With rev-vdW-DF2, we obtain for CH2/Ru(10-11) a shortest interfacial C–Ru bond, adsorbate C to surface Ru of 2.06 Å, a shortest interfacial H–Ru bond, adsorbate H to surface Ru of 1.83 Å and a longest C-H bond length in the adsorbate of 1.21 Å.